First-principles data

| formula | space group | system | lab value | functional | electron affinity [eV] |
|---|---|---|---|---|---|
| CaO(10-11) surface | P63/mmc | 8.3 Å film | CaO (Fm-3m): electron affinity = 1 eV | hybrid DFT (HSE06) | 2.53 |